DFT results

Formula & System & Method & Minimum Si-Mo distance between adsorbate Si and surface Mo [Å] \\
\hline
SiBr$_{4}$(ads) on clean Mo(110) & coverage 0.89 per nm², reacted: split into SiBr (on Mo) and 3 × Br (on Mo), 3 Br-Si bonds opened & vdW-DF2 & 2.50 \\